Calculated properties

PBE predicts that Cu$_{2}$NiTe$_{3}$ (P$\bar{6}$m2) has an atomic volume of 24.8 Å³ per atom. PBE gives TaAl$_{5}$ (P6$_{3}$22) an atomic volume of 16.3 Å³ per atom. PET-OMat-S (machine-learned potential) gives In2NSb (R3m) an atomic volume of 24.7 Å³ per atom. PET-MAD-S 1.6 (machine-learned potential) predicts that Zn$_{3}$SSe$_{2}$ (Immm) has an atomic volume of 17.9 Å³ per atom.